First-principles data

Q: What does HSE06@PBE give for HfMoN2O2 (#12)?
A: The calculated band gap is 1.9 eV.

Task: estimate the HSE06@PBE result for vacancy-ordered double perovskite Rb2PtCl6.
Answer: calculated band gap 3.3 eV

Task: estimate the PBE result for a (11-20)-oriented surface of InGa4Sb5 (#160) (slab thickness = 6.7 Å).
Answer: calculated band gap 0.2 eV

Task: estimate the HSE06 result for a sheet of BiSbSe2Te (#160) (1 monolayer).
Answer: calculated band gap 1.4 eV
As measured, bulk BiSbSe2Te (phase not stated) has a band gap of 0.3 eV (single crystal, approximate, bulk gap of topological insulator).